First-principles data

We ran PET-OMat-S (machine-learned potential) on AlGa7P4As4 (space group P-1, No. 2) and found that its Voigt–Reuss–Hill shear modulus is 14.68 GPa, its polycrystalline Young's modulus (Hill) is 41.25 GPa, its highest zone-center phonon frequency of the computed cell is 297.1 cm^-1, its energy of mixing ΔE_mix (reference states: Al2PAs and Ga2PAs, both in space group C2/m) is 3.704 meV/atom, its polycrystalline Poisson's ratio ν (Hill average) is 0.405 and its longitudinal sound velocity v_l (polycrystalline) is 4.172 km/s.

When Ga2Al3BSb2As4 (space group Cm, No. 8) is calculated with MACE-MPA-0 (machine-learned potential), the Voigt–Reuss–Hill shear modulus is 28.59 GPa, the polycrystalline Young's modulus (Hill) is 74.82 GPa, the highest zone-center phonon frequency of the computed cell is 428.5 cm^-1, the energy of mixing ΔE_mix (reference states: Ga2Al3BAs6 and Ga2Al3BSb6, both in space group Cm) is 39.32 meV/atom, the polycrystalline Poisson's ratio ν (Hill average) is 0.308 and the Vickers hardness H_V from an empirical formula is 4.317 GPa.

We ran HSE06 on ZnCd5S5Se (space group P2, No. 3) and found that its Voigt–Reuss–Hill shear modulus is 20.14 GPa, its polycrystalline Young's modulus (Hill) is 54.34 GPa, its energy of mixing ΔE_mix (reference states: Zn6S5Se and Cd6S5Se, both in space group C222) is 5.462 meV/atom, its polycrystalline Poisson's ratio ν (Hill average) is 0.349, its longitudinal sound velocity v_l (polycrystalline) is 4.255 km/s and its transverse elastic wave velocity in the polycrystal is 2.049 km/s.

We ran EAM (force field) on TiFePt2 (space group I4/mmm, No. 139) and found that its Voigt–Reuss–Hill shear modulus is 62.49 GPa, its polycrystalline Young's modulus (Hill) is 171.3 GPa, its elastic modulus C11 is 261.4 GPa, its elastic modulus C12 is 194.7 GPa, its elastic modulus C13 is 199.0 GPa and its elastic modulus C33 is 284.5 GPa.

We ran MACE-MPA-0 (machine-learned potential) on ZrAg5 (space group C2/m) and found that its Voigt–Reuss–Hill shear modulus is 25.27 GPa, its polycrystalline Young's modulus (Hill) is 69.39 GPa, its polycrystalline Poisson's ratio ν (Hill average) is 0.373, its longitudinal sound velocity v_l (polycrystalline) is 3.651 km/s, its transverse elastic wave velocity in the polycrystal is 1.643 km/s and its elastic Debye temperature θ_D is 208.1 K.

When Mg2NiAg (space group Fm-3m) is calculated with PET-OMat-S (machine-learned potential), the Voigt–Reuss–Hill shear modulus is 27.85 GPa, the polycrystalline Young's modulus (Hill) is 74.33 GPa, the elastic modulus C11 is 89.44 GPa, the elastic modulus C12 is 67.59 GPa, the elastic modulus C44 is 51.08 GPa and the polycrystalline Poisson's ratio ν (Hill average) is 0.335.

We ran PET-OMat-S (machine-learned potential) on Ag3Cu2 (space group P4/mmm, No. 123) and found that its Voigt–Reuss–Hill shear modulus is 24.27 GPa, its polycrystalline Young's modulus (Hill) is 67.47 GPa, its elastic modulus C11 is 132.7 GPa, its elastic modulus C12 is 74.16 GPa, its elastic modulus C13 is 98.75 GPa and its elastic modulus C33 is 110.6 GPa.

When Mn3Fe6SiGe2 (space group Immm, No. 71) is calculated with PET-OMat-S (machine-learned potential), the Voigt–Reuss–Hill shear modulus is 108.6 GPa, the polycrystalline Young's modulus (Hill) is 285.1 GPa, the highest zone-center phonon frequency of the computed cell is 348.7 cm^-1, the energy of mixing ΔE_mix (reference states: MnFe2Si and MnFe2Ge, both in space group Fm-3m) is 2.582 meV/atom, the polycrystalline Poisson's ratio ν (Hill average) is 0.313 and the longitudinal sound velocity v_l (polycrystalline) is 6.947 km/s.

When Ca2Sn2Se3S (space group I4/mmm, No. 139) is calculated with PBEsol, the Voigt–Reuss–Hill shear modulus is 30.02 GPa, the polycrystalline Young's modulus (Hill) is 76.40 GPa, the highest zone-center phonon frequency of the computed cell is 199.0 cm^-1, the energy of mixing ΔE_mix (reference states: CaSnS2 and CaSnSe2, both in space group P4/mmm) is 4.323 meV/atom, the polycrystalline Poisson's ratio ν (Hill average) is 0.273 and the longitudinal sound velocity v_l (polycrystalline) is 4.468 km/s.

We ran SevenNet-0 (machine-learned potential) on Cu2SnTeS2 (space group Cc, No. 9) and found that its Voigt–Reuss–Hill shear modulus is 12.76 GPa, its polycrystalline Young's modulus (Hill) is 35.37 GPa, its highest zone-center phonon frequency of the computed cell is 272.3 cm^-1, its energy of mixing ΔE_mix (reference states: Cu2SnS3 and Cu2SnTe3, both in space group Cc) is 27.89 meV/atom, its polycrystalline Poisson's ratio ν (Hill average) is 0.387 and its longitudinal sound velocity v_l (polycrystalline) is 3.635 km/s.

We ran PET-OMAD-S (machine-learned potential) on Y4PtIn3 (space group P4/mmm, No. 123) and found that its Voigt–Reuss–Hill shear modulus is 26.06 GPa, its polycrystalline Young's modulus (Hill) is 69.18 GPa, its elastic modulus C11 is 92.56 GPa, its elastic modulus C12 is 44.80 GPa, its elastic modulus C13 is 61.61 GPa and its elastic modulus C33 is 79.46 GPa.

We ran PET-MAD-S 1.6 (machine-learned potential) on AgCuSn (space group F-43m, No. 216) and found that its Voigt–Reuss–Hill shear modulus is 19.66 GPa, its polycrystalline Young's modulus (Hill) is 54.42 GPa, its elastic modulus C11 is 102.4 GPa, its elastic modulus C12 is 66.22 GPa, its elastic modulus C44 is 20.78 GPa and its polycrystalline Poisson's ratio ν (Hill average) is 0.384.

When Mo6CuPt (space group Pm-3, No. 200) is calculated with EAM (force field), the Voigt–Reuss–Hill shear modulus is 100.0 GPa, the polycrystalline Young's modulus (Hill) is 261.4 GPa, the highest zone-center phonon frequency of the computed cell is 345.6 cm^-1, the energy of mixing ΔE_mix (reference states: Mo3Pt and Mo3Cu, both in space group Pm-3n) is -3.652 meV/atom, the polycrystalline Poisson's ratio ν (Hill average) is 0.306 and the longitudinal sound velocity v_l (polycrystalline) is 5.706 km/s.

When WNi3Zn2 (space group P4/mmm) is calculated with MACE-MPA-0 (machine-learned potential), the Voigt–Reuss–Hill shear modulus is 70.76 GPa, the polycrystalline Young's modulus (Hill) is 186.8 GPa, the elastic modulus C11 is 270.4 GPa, the elastic modulus C12 is 113.0 GPa, the elastic modulus C13 is 147.7 GPa and the elastic modulus C33 is 201.6 GPa.

We ran PET-OMat-S (machine-learned potential) on Ir4Sb3AsS4 (space group R3) and found that its Voigt–Reuss–Hill shear modulus is 89.72 GPa, its polycrystalline Young's modulus (Hill) is 221.5 GPa, its highest zone-center phonon frequency of the computed cell is 364.3 cm^-1, its energy of mixing ΔE_mix (reference states: IrSbS and IrAsS, both in space group P213) is 19.45 meV/atom, its polycrystalline Poisson's ratio ν (Hill average) is 0.234 and its longitudinal sound velocity v_l (polycrystalline) is 5.071 km/s.

When LaY2Ni4Zn2 (space group C2/m, No. 12) is calculated with SevenNet-0 (machine-learned potential), the Voigt–Reuss–Hill shear modulus is 20.46 GPa, the polycrystalline Young's modulus (Hill) is 56.82 GPa, the polycrystalline Poisson's ratio ν (Hill average) is 0.389, the longitudinal sound velocity v_l (polycrystalline) is 4.054 km/s, the transverse elastic wave velocity in the polycrystal is 1.730 km/s and the elastic Debye temperature θ_D is 220.5 K.

When AlB2As2Sb (space group P3m1, No. 156) is calculated with PBEsol, the Voigt–Reuss–Hill shear modulus is 66.68 GPa, the polycrystalline Young's modulus (Hill) is 162.2 GPa, the polycrystalline Poisson's ratio ν (Hill average) is 0.216, the longitudinal sound velocity v_l (polycrystalline) is 6.124 km/s, the transverse elastic wave velocity in the polycrystal is 3.686 km/s and the elastic Debye temperature θ_D is 462.6 K.

When Co4Pt5Ni (space group P4/mmm, No. 123) is calculated with EAM (force field), the Voigt–Reuss–Hill shear modulus is 64.43 GPa, the polycrystalline Young's modulus (Hill) is 176.8 GPa, the elastic modulus C11 is 336.6 GPa, the elastic modulus C12 is 163.3 GPa, the elastic modulus C13 is 208.0 GPa and the elastic modulus C33 is 255.5 GPa.

We ran MACE-MPA-0 (machine-learned potential) on Tl2Cu2GeTe4 (space group Fmm2, No. 42) and found that its Voigt–Reuss–Hill shear modulus is 9.57 GPa, its polycrystalline Young's modulus (Hill) is 25.54 GPa, its polycrystalline Poisson's ratio ν (Hill average) is 0.335, its longitudinal sound velocity v_l (polycrystalline) is 2.346 km/s, its transverse elastic wave velocity in the polycrystal is 1.170 km/s and its elastic Debye temperature θ_D is 126.4 K.

We ran PET-MAD-S 1.6 (machine-learned potential) on LiLuTe2 (space group P-3m1) and found that its Voigt–Reuss–Hill shear modulus is 25.84 GPa, its polycrystalline Young's modulus (Hill) is 62.12 GPa, its elastic modulus C11 is 82.07 GPa, its elastic modulus C12 is 16.66 GPa, its elastic modulus C13 is 14.36 GPa and its elastic modulus C33 is 61.17 GPa.

We ran PBEsol on Tl2Cu2SnSe4 (space group Fmm2, No. 42) and found that its Voigt–Reuss–Hill shear modulus is 16.27 GPa, its polycrystalline Young's modulus (Hill) is 42.64 GPa, its polycrystalline Poisson's ratio ν (Hill average) is 0.310, its longitudinal sound velocity v_l (polycrystalline) is 2.798 km/s, its transverse elastic wave velocity in the polycrystal is 1.467 km/s and its elastic Debye temperature θ_D is 170.1 K.

We ran PBEsol on CsInBiH (space group P3m1, No. 156) and found that its Voigt–Reuss–Hill shear modulus is 11.28 GPa, its polycrystalline Young's modulus (Hill) is 28.59 GPa, its elastic modulus C11 is 49.58 GPa, its elastic modulus C12 is 18.22 GPa, its elastic modulus C13 is 11.42 GPa and its elastic modulus C33 is 21.49 GPa.

When CoAuIn3 (space group P3m1, No. 156) is calculated with PET-OMat-S (machine-learned potential), the Voigt–Reuss–Hill shear modulus is 30.27 GPa, the polycrystalline Young's modulus (Hill) is 80.98 GPa, the elastic modulus C11 is 113.8 GPa, the elastic modulus C12 is 68.74 GPa, the elastic modulus C13 is 57.43 GPa and the elastic modulus C33 is 156.3 GPa.

When Ru3CoRh2Al6 (space group Cmmm, No. 65) is calculated with PET-OMat-S (machine-learned potential), the Voigt–Reuss–Hill shear modulus is 103.5 GPa, the polycrystalline Young's modulus (Hill) is 262.6 GPa, the highest zone-center phonon frequency of the computed cell is 362.3 cm^-1, the energy of mixing ΔE_mix (reference states: RuCoAl2 and RuRhAl2, both in space group P4/mmm) is 7.210 meV/atom, the polycrystalline Poisson's ratio ν (Hill average) is 0.268 and the longitudinal sound velocity v_l (polycrystalline) is 6.547 km/s.